Computed values

Within LDA, Pb2SbVO6 (Amm2) is found to have a calculated smallest valence-to-conduction band gap at the same k-point of 1.482 eV.